Formula & Symmetry & Method & Result \\
\hline
monoclinic Li3Sc2(PO4)3 & - & r2SCAN meta-GGA & conduction-band effective mass along b 14 m_e; electron effective mass along a 29 m_e; effective mass of electrons along the ab-plane normal 43 m_e \\
Li2BaCaAs2 & P-3m1, no. 164 & r2SCAN meta-GGA & in-plane (ab) electron effective mass 0.37 m_e; m_e*[001] 1.5 m_e \\
Y3In3HfSe8 & R-3m & r²SCAN+rVV10 & in-plane (ab) electron effective mass 0.40 m_e; m_e*[001] 8.8 m_e \\
BaZn2Si2O7 & Cmcm & r2SCAN meta-GGA & conduction-band effective mass along b 0.42 m_e; m_e*[001] 0.43 m_e; electron effective mass along a 0.44 m_e \\
C19H12N2O2 & C2221, no. 20 & r²SCAN+rVV10 & electron effective mass along a 2.2 m_e; m_e*[001] 12 m_e \\
CuP4Se3Cl & P21/c, no. 14 & r²SCAN+rVV10 & m_e* at 19° from c 2.5 m_e; conduction-band effective mass along b 4.2 m_e; electron mass in a direction 19° away from the perpendicular to the b–c plane 7.2 m_e \\
La3GaSe6 & Cmc21 & r²SCAN+rVV10 & electron effective mass along a 0.77 m_e; m_e*[001] 0.85 m_e; conduction-band effective mass along b 1.6 m_e \\
CsDyMgCl6 & P312, no. 149 & r²SCAN+rVV10 & in-plane (ab) electron effective mass 2.2 m_e; m_e*[001] 11 m_e \\
Mg4ZnO4(OH)2 & P-3m1, no. 164 & r²SCAN+rVV10 & in-plane (ab) electron effective mass 0.39 m_e; m_e*[001] 0.45 m_e \\
Fr3KPo2 & P-4m2, no. 115 & r²SCAN+rVV10 & in-plane (ab) electron effective mass 0.26 m_e; m_e*[001] 0.27 m_e \\
K4MgZnSn2 & C2/m & r2SCAN meta-GGA & effective mass of electrons along the ab-plane normal 0.30 m_e; conduction-band effective mass along b 0.86 m_e; electron effective mass along a 1.7 m_e \\
C11H11IN2O2 & P-1 & r²SCAN+rVV10 & conduction-band effective mass at 15° from the a axis 3.4 m_e; conduction-band effective mass at 12° from [01−1] 6.5 m_e; conduction-band effective mass at 18° from [1−1−1] 29 m_e \\
Li7PaO6 & P1, no. 1 & r2SCAN meta-GGA & conduction-band effective mass at 17° from the a axis 31 m_e; conduction-band effective mass 16° off the ac-plane normal 42 m_e \\
PdGeTe3 & C2/m & r²SCAN+rVV10 & m_e* at 2° from c 0.22 m_e; conduction-band effective mass along b 0.32 m_e; electron mass in a direction 2° away from the perpendicular to the b–c plane 0.71 m_e \\
CuMg30VO32 & Pmmm, no. 47 & r²SCAN+U & m_e*[001] 6.0 m_e \\
Na2SrVCl6 & R3, no. 146 & r²SCAN+U+rVV10 & in-plane (ab) electron effective mass 7.2 m_e; m_e*[001] 6.3 m_e \\